Task: estimate the r2SCAN+U result for BaNi2(AsO4)2 (R-3).
Answer: total magnetic moment per atom 0.00 μB per atom

Q: What does r2SCAN + spin-orbit coupling give for Cs2NaAsBr6 (Fm-3m)?
A: The r²SCAN energy gap with spin-orbit interaction is 2.69 eV.

Q: What does r2SCAN give for Hf3CP2 (P-3m1)?
A: The avg. Bader vol. (Hf) is 12.5 Å^3, the avg. Bader vol. (C) is 15.3 Å^3 and the avg. Bader vol. (P) is 21.6 Å^3.

Q: What does HSE06 give for MnCrWO6 (P-1)?
A: The theoretical bandgap energy is 2.21 eV.

Task: estimate the r2SCAN+rVV10 result for TcH2Br6 (C2/c).
Answer: hole effective mass along [10−1] 12 mₑ, b-axis hole effective mass 23 mₑ and valence-band hole effective mass at an angle of 25° to the reciprocal axis c* 31 mₑ

Task: estimate the r2SCAN result for MgHfNi2 (Fm-3m).
Answer: density of states at the Fermi energy 0.63 per eV per atom

Task: estimate the r2SCAN+rVV10 shifted to the HSE06 gap result for Li2SrGeTe4 (I-42m).
Answer: n∞ 2.66, high-frequency relative permittivity 7.07, RI at 589 nm 3.02, long-wavelength refractive-index anisotropy 0.092, birefringence at a wavelength of 589 nm 0.132 and photon energy at which the direct absorption coefficient reaches 1 μm⁻¹ 2.00 eV

Q: What does r2SCAN give for Hf6CuAl2 (P-62m)?
A: The lightness (L*) is 80, the a* value is -2, the b* is 2 and the C* (CIELAB color) is 3.

Task: estimate the r2SCAN result for CaMg4Pd5 (P4/mmm).
Answer: Drude plasma energy ħΩ_p 5.81 eV, vF,rms 7.57 ×10⁵ m/s, figure of merit ρ0λ 11.8 ×10⁻¹⁶ Ω m², plasma frequency along the direction where it is lowest 5.05 eV, ħω_p (max) 6.15 eV and ρλ product along the best axis 10.2 ×10⁻¹⁶ Ω m²

Task: estimate the r2SCAN+rVV10 shifted to the HSE06 gap result for SrAcGaS4 (P21/m).
Answer: refractive index nb at 589 nm 2.36, refractive index for 589 nm light polarised at an angle of 47° to the a-axis 2.38 and refractive index n for 589 nm light polarised at 30° to the c axis 2.41

Experimentally, V2O5 (Pmmn) has a bulk modulus of 50 GPa. Experimentally, V2O5 (rhombic, Pmmn) has a density of 3.357 g/cm³ (291 K).
Q: What does r2SCAN give for V2O5 (Pbam)?
A: The rigidity modulus is 27.0 GPa, the Young's modulus of elasticity is 64.9 GPa, the Poisson coefficient is 0.20, the density ρ is 3.16 g/cm3, the bulk modulus is 26.8 GPa and the universal elastic anisotropy index is 6.0.

Q: What does r2SCAN give for SrAu2Al (Pnma)?
A: The cell volume per atom is 23.0 Å^3/atom.

Q: What does r2SCAN+rVV10 give for C23H12OS2 (C2)?
A: The ΔEf is 0.06 eV/atom.

Q: What does r2SCAN give for SrZnSbH (P4/nmm)?
A: The cell volume per atom is 21.5 Å^3/atom.

Q: What does r2SCAN give for Y2CoZnC (P4/mmm)?
A: The lightness (L*) is 76, the a* value is -4, the b* is 0.00 and the C* (CIELAB color) is 4.

Experiment gives InPS4 (I-4) a refractive index of 2.3495 (at 643.8 nm, in the basal plane) and a refractive index of 2.4518 (at 577 nm, along c).
Q: What does r2SCAN+rVV10 shifted to the HSE06 gap give for InPS4 (C2221)?
A: The na(589 nm) is 2.50, the refractive index nb at 589 nm is 2.59 and the refractive index along the c axis at 589 nm is 2.58.